Computed values

formula, symmetry, theory, remark, net magnetization [Bohr magnetons per atom]
KPb7Mo8O32, I-4, r2SCAN, -, 0.0
Na17Li3H2(CH3)2(CN2)8, P1, r2SCAN+rVV10, -, 0.0
Pb4Na3KTe2Se4, No. 166, r2SCAN+rVV10, -, 0.0
Sc3CsO5, No. 47, PBEsol, -, 0.0
NaBa7Bi3Te3, R3, r2SCAN+rVV10, -, 0.0
W7Na3N12, No. 162, r2SCAN, -, 0.0
Hf2InLiS6, No. 141, r2SCAN+rVV10, -, 0.0
Mn3Mg2O8, No. 166, r2SCAN+U, the magnetic order is undecided, 0.7
HfBe2Ba2O6, No. 12, r2SCAN, -, 0.0
Li2MgZrO4, I-4m2, HSE06, -, 0.0
ZnErRbSe3, No. 63, r2SCAN+rVV10, 4f moments left out, 0.0
In8Sr3SiI32, No. 12, optB86b-vdW, -, 0.0
Bi2Ge3Se6, No. 166, r2SCAN+D4, -, 0.0
PbAs2O6, No. 193, r2SCAN, -, 0.0
HgTl2SiS4, No. 121, r2SCAN, -, 0.0
CrLiK2F6, No. 225, r2SCAN+U, the magnetic order is undecided, 0.0